Computed values

According to r²SCAN, NaSrBr$_{3}$ (R$\bar{3}$) (remark: no self-trapped carrier was found) has an electron self-trapping energy of 0.00 eV and a self-trapping energy of an electron on a metal or metalloid of 0.00 eV.

At the r²SCAN level, LuYO3 (P63cm) shows an electron self-trapping energy of 0.40 eV, a depth of the self-trapped electron's level of 1.50 eV and a depth of the level of an electron self-trapped on Lu of 1.50 eV.

At the r²SCAN level, Bi$_{2}$Mg$_{4}$O$_{9}$ (P$\bar{3}$c1) (remark: no self-trapped carrier was found) shows an electron self-trapping energy of 0.00 eV.

According to r²SCAN, Ti$_{3}$GeO$_{8}$ (Cmmm) has an electron self-trapping energy of 0.11 eV, a depth of the self-trapped electron's level of 0.78 eV and a self-trapping energy of an electron on a metal or metalloid of 0.11 eV.

At the r²SCAN level, Sr$_{4}$Sn$_{3}$O$_{10}$ (Pbca) (remark: no self-trapped carrier was found) shows an electron self-trapping energy of 0.00 eV.

At the r²SCAN level, Ag$_{7}$PS$_{6}$ (P2$_{1}$3) (remark: no self-trapped carrier was found) shows an electron self-trapping energy of 0.00 eV.

At the r²SCAN level, CdGe2O5 (P-1) (remark: no self-trapped carrier was found) shows an electron self-trapping energy of 0.00 eV and a self-trapping energy of an electron on a metal or metalloid of 0.00 eV.

At the r²SCAN level, zircon-type LuVO4 (I41/amd) shows an electron self-trapping energy of 0.24 eV and a depth of the self-trapped electron's level of 1.09 eV.

At the r²SCAN level, Zn2Ge3O8 (P4332) (remark: no self-trapped carrier was found) shows an electron self-trapping energy of 0.00 eV and a self-trapping energy of an electron on a metal or metalloid of 0.00 eV.

At the r²SCAN level, CsCu$_{3}$O$_{2}$ (P$\bar{3}$m1) (remark: no self-trapped carrier was found) shows an electron self-trapping energy of 0.00 eV.

According to r²SCAN, Cu2GaBS4 (I-4) (remark: no self-trapped carrier was found) has an electron self-trapping energy of 0.00 eV.

According to r²SCAN, Ga$_{2}$GeO$_{5}$ (Pnnm) (remark: no self-trapped carrier was found) has an electron self-trapping energy of 0.00 eV.

According to r²SCAN, Ba$_{4}$Nb$_{2}$O$_{9}$ (P$\bar{6}$2m) has an electron self-trapping energy of 0.52 eV, a depth of the self-trapped electron's level of 1.60 eV and a self-trapping energy of an electron on a metal or metalloid of 0.52 eV.

At the r²SCAN level, rhombohedral LaAlO$_{3}$ (R$\bar{3}$c) (remark: no self-trapped carrier was found) shows an electron self-trapping energy of 0.00 eV.

According to r²SCAN, GaSiO$_{3}$ (I4$_{1}$/a) has an electron self-trapping energy of 0.97 eV and a depth of the self-trapped electron's level of 1.84 eV.

At the r²SCAN level, wurtzite-derived ZnSiN$_{2}$ (remark: no self-trapped carrier was found) shows an electron self-trapping energy of 0.00 eV.

According to r²SCAN, Y$_{6}$WO$_{12}$ (R$\bar{3}$) has an electron self-trapping energy of 0.87 eV and a depth of the self-trapped electron's level of 1.84 eV.

According to r²SCAN, NaTa$_{3}$O$_{8}$ (Ibam) (remark: no self-trapped carrier was found) has an electron self-trapping energy of 0.00 eV.

According to r²SCAN, Sr$_{2}$SnO$_{4}$ (Cmce) (remark: no self-trapped carrier was found) has an electron self-trapping energy of 0.00 eV.

According to r²SCAN, MgO (Fm-3m) (remark: no self-trapped carrier was found) has an electron self-trapping energy of 0.00 eV.

According to r²SCAN, SrBi$_{2}$Ta$_{2}$O$_{9}$ (I4/mmm) (remark: no self-trapped carrier was found) has an electron self-trapping energy of 0.00 eV and a self-trapping energy of an electron on a metal or metalloid of 0.00 eV.

At the r²SCAN level, Ca$_{3}$MoO$_{6}$ (P2$_{1}$/c) shows an electron self-trapping energy of 0.41 eV and a depth of the self-trapped electron's level of 1.30 eV.

According to r²SCAN, Ba$_{2}$MoO$_{5}$ (P1) has an electron self-trapping energy of 0.96 eV and a depth of the self-trapped electron's level of 2.00 eV.

At the r²SCAN level, orthorhombic SrZrO$_{3}$ (Pnma) (remark: no self-trapped carrier was found) shows an electron self-trapping energy of 0.00 eV.

According to r²SCAN, Bi$_{2}$GeO$_{5}$ (Cmc2$_{1}$) (remark: no self-trapped carrier was found) has an electron self-trapping energy of 0.00 eV and a self-trapping energy of an electron on a metal or metalloid of 0.00 eV.

According to r²SCAN, reidite (ZrSiO$_{4}$) (I4$_{1}$/a) has an electron self-trapping energy of 0.70 eV, a depth of the self-trapped electron's level of 1.58 eV and a self-trapping energy of an electron on a metal or metalloid of 0.70 eV.

According to r²SCAN, HfOS (P2$_{1}$3) (remark: no self-trapped carrier was found) has an electron self-trapping energy of 0.00 eV and a self-trapping energy of an electron on a metal or metalloid of 0.00 eV.

According to r²SCAN, alpha-NaVO3 (C2/c) has an electron self-trapping energy of 0.69 eV and a depth of the self-trapped electron's level of 1.61 eV.

According to r²SCAN, hexagonal YGaO3 (P63cm) (remark: no self-trapped carrier was found) has an electron self-trapping energy of 0.00 eV.

According to r²SCAN, Ca$_{3}$In$_{2}$O$_{6}$ (Pmc2$_{1}$) (remark: no self-trapped carrier was found) has an electron self-trapping energy of 0.00 eV.

At the r²SCAN level, BiScSe$_{3}$ (P2$_{1}$/m) (remark: no self-trapped carrier was found) shows an electron self-trapping energy of 0.00 eV and a self-trapping energy of an electron on a metal or metalloid of 0.00 eV.

At the r²SCAN level, TaON (C2/m) (remark: no self-trapped carrier was found) shows an electron self-trapping energy of 0.00 eV and a self-trapping energy of an electron on a metal or metalloid of 0.00 eV.